Computed values

Formula & System & Method & Remark & Minimum ALD-window substrate temperature (50–400 °C scanned) [°C] \\
\hline
three-reactant thermal ALD of ruthenium on the Ru(0001) facet, with a Ru(CO)$_5$ dose, then a NH$_3$ dose, then a H$_2$ dose & doses: 10 Pa for 2 s then 100 Pa for 10 s then 100 Pa for 10 s, with 5 s purges & a mean-field microkinetic model on r2SCAN+rVV10//rev-vdW-DF2 (worse than guessing on published processes) & this model missed its lab check; the model has no sink for the precursor's carbon, so any that stays limits growth & 75 \\